Simulation summary

We ran LDA on 4H-Ge [P63/mmc] (started as P63/mmc) (remark: doubtful: the gap is so narrow that the bands may be crossed or inverted) and found that its computed minimum direct energy gap is 0.101 eV.
We ran evGW0@r2SCAN on intermetallic LiBaBi [P6$_{3}$/mmc, No. 194] (lattice fixed to that of LiBaSb) and found that its computed minimum direct energy gap is 1.272 eV.